DFT results

## KLiCu2Si4O10F2 [C2/m]
r2SCAN+U results
magnetic moment per atom: 0.00 Bohr magnetons per atom

## Sr2GaPO8H4 [I-4, tetragonal]
DFT-r2SCAN results
magnetic moment per atom: 0.00 Bohr magnetons per atom

## Cr7C5 [C2/m, monoclinic]
DFT-r2SCAN results
magnetic moment per atom: 0.00 Bohr magnetons per atom

## Ga3Na3SiSe8 [P4/nbm, tetragonal]
DFT-r2SCAN results
magnetic moment per atom: 0.00 Bohr magnetons per atom

## Be2Cd5O7 [Cc, monoclinic]
DFT-r2SCAN results
magnetic moment per atom: 0.00 Bohr magnetons per atom

## V2AlF12 [P21, monoclinic]
r2SCAN+U+rVV10 results
remark: the magnetic order is undecided
magnetic moment per atom: 0.07 Bohr magnetons per atom

## PdSiSe3 [P4/mnc, tetragonal]
r2SCAN+rVV10 results
magnetic moment per atom: 0.00 Bohr magnetons per atom

## Sr3NTe [Pm-3m, cubic]
DFT-PBEsol results
magnetic moment per atom: 0.00 Bohr magnetons per atom

## Hf18Ba17N36 [P4mm, tetragonal]
DFT-r2SCAN results
remark: the magnetic order is undecided
magnetic moment per atom: 0.02 Bohr magnetons per atom

## Cu6P2Se5S3 [Pm, monoclinic]
DFT-r2SCAN results
magnetic moment per atom: 0.00 Bohr magnetons per atom

## Zn4PS2Br [Pmn21, orthorhombic]
DFT-HSE06 results
magnetic moment per atom: 0.00 Bohr magnetons per atom

## TiMoAl2Si2 [P4/mmm]
DFT-r2SCAN results
magnetic moment per atom: 0.00 Bohr magnetons per atom